Calculated properties

compound	case	method	remark	result
bare (110) surface of rutile SnO2	surface Sn atom (bonded to 5 O, and to O of the adsorbate; 1.5 Å below the adsorbate-free surface's top heavy atom; one of 2 alike) beside reacted acetic acid (split into C2H3O2 (on Sn) and H (on O)), coverage = 0.78/nm2	r2SCAN+rVV10	other products may be lower	shortest bond length Sn-O 2.05 Å; longest bond length Sn-O 2.08 Å; bond length Sn-O (to the adsorbate) 2.12 Å
hydroxylated wurtzite ZnO(0001) (5.6 bridging OH/nm²)	Sn atom (in C2H7O3Sn; bonded to 3 O, and to 2 O of the surface) of the adsorbed product of the step O-Sn(OMe)3* + H2O → O-Sn(OH)(OMe)2* + MeOH (earlier: Sn(OMe)4 monomer binds at O-H and loses OMe as MeOH), coverage = 0.92/nm2	r2SCAN+rVV10	the slab has an unscreened polarization field; the product may have lower forms	shortest bond length Sn-O 1.97 Å; longest bond length Sn-O 2.08 Å; shortest bond length Sn-O (to the surface) 1.95 Å; longest bond length Sn-O (to the surface) 2.08 Å; height above the adsorbate-free surface's top heavy atom 1.4 Å